formula & symmetry & case & method & remark & result \\
\hline
α-alumina & - & H-Ga pair (H_i–Ga_Al), overall spin moment 0 μB when the defect charge is +1, 1 μB when it is 0, metastable arrangement when it is 0 & DFT-r2SCAN & one charge is never the lowest (negative U); such energies were too low in their lab check & vertical photoionization energy (electron release from charge 0) 2.92 eV; vertical emission energy if radiative (hole capture at charge 0) 4.23 eV \\
monoclinic HfO2 & P21/c & W on Hf's site next to a vacancy of Hf, net spin 0 μB at charge 0 and 1 μB at charge -1 & DFT-HSE06 & one charge is never the lowest (negative U); the host also self-traps holes; such energies were too low in their lab check & vertical photoionization energy (hole release from charge 0) 4.63 eV \\